1. InAl5As3P3 (P3m1, no. 156), -1.5% uniaxial strain along [11-20]: GFN1-xTB (tight binding) total energy per atom referenced to zero strain 1.135 meV atom⁻¹, tension-positive uniaxial stress -1.134 GPa
2. WRu5Si4 (P4/mmm, no. 123): DFT-PBEsol compression modulus 290 GPa